| compound | symmetry | system | theory | remark | isotropic ²⁹Si hyperfine coupling a [MHz] | axial ²⁹Si hyperfine coupling b (A∥ = a + 2b) [MHz] |
|---|---|---|---|---|---|---|
| diamond cubic Si | Fd-3m | interstitial Ti, charge +2, spin 1, about C3v symmetry, nucleus: Si with 4 Si at 2.35 to 2.36 Å, 5.95 Å from the atom with the most spin, mean of 3 alike | HSE06 | the isotropic part lacks core polarization | -3.24 | -0.20 |
| 4H-silicon carbide | P6_3mc | vacancy–hydrogen complex (V_Si–H_i), 4H polytype, charge -2, spin 1/2, on the quasi-cubic site of Si, about C1 symmetry, nucleus: Si with 4 C at 1.84 to 1.90 Å, 1.84 Å from the atom with the most spin | PBEsol on HSE06 geometries | the isotropic part lacks core polarization | 20.5 | 0.78 |
| alpha-quartz silica | - | silicon-site vanadium, charge -1, spin 1, about C2 symmetry, nucleus: Si with 4 O at 1.58 to 1.63 Å, 3.16 Å from the atom with the most spin, mean of 2 alike, the higher in isotropic coupling's size of 2 such | DD-PBE0 on HSE06 geometries | the isotropic part lacks core polarization | -5.21 | -0.76 |
| β-silicon nitride | - | nitrogen-on-silicon antisite, charge +2, spin 1/2, about Cs symmetry, nucleus: Si with 4 N at 1.72 to 1.73 Å, 1.72 Å from the atom with the most spin, the lower in isotropic coupling's size of 2 such | HSE06 | the isotropic part lacks core polarization | 30.5 | 0.70 |